We ran r2SCAN on ZrTiAs [I4/mmm] and found that its formation enthalpy is -1.1 eV per atom.
We ran r2SCAN on the orthorhombic SrPbO₃ (0 0 1) surface [Pnma] (remark: on (001), next to O, Pb and Sr) and found that its r2SCAN final-state (FS) energy of N₂ split into neighbouring adsorbates is 6.15 eV.
We ran r2SCAN on the monoclinic FePtSb₄ (1 0 1̄) surface [P2/m] and found that its work function Φ is 4.5 eV.
When the (210) surface of Cd2SiO4 [Pnma] is calculated with r2SCAN+rVV10, the semi-local DFT electron affinity (EA) is 4.70 eV and the depth of the valence band maximum below the vacuum level in semilocal DFT is 6.96 eV.
We ran r2SCAN on Hf2ZrC2 [C2/m] and found that its density ρ is 10.32 g/cm^3, its energy above the lowest-energy combination of other phases is -2 meV per atom, its E_coh per atom is 7.64 eV per atom and its total DOS at the Fermi energy is 0.35 per eV per atom.
When Ti3Re2Ag [P4/mmm] is calculated with r2SCAN+rVV10, the net magnetic moment μ is 0.0 μB per atom.
When Cu4Ag3 [I4/mmm] is calculated with r2SCAN, the K_0 is 128 GPa.
We ran r2SCAN on neutral Va_Zn in monoclinic Ag₂ZnSiO₄ [Pc] (Zn-rich) and found that its E_f is 5.2 eV.
When the tetragonal ZnIn₂SnP₄ (1 0 0) surface [I4̄] is calculated with the study of adsorption in HSE06 (starting from r2SCAN's structures), the E_ads(O) from HSE06 is 0.12 eV, the E_ads(S) from HSE06 is -1.25 eV and the HSE06 adsorption energy of O relative to that of S is 1.37 eV.
We ran HSE06 on monoclinic ordered BeSiAs₀.₅P₁.₅ [C2] and found that its atomic volume is 17 Å³/atom.
We ran r2SCAN on monoclinic CrFeAs₄ [P2/m] and found that its K_0 is 107 GPa.
When Mgᵢ in cubic Ca₆Sn₂O [Fm3̄m] is calculated with r2SCAN, against HSE06's band edges, the distance of the deepest charge transition level from the closer band edge is 0.07 eV.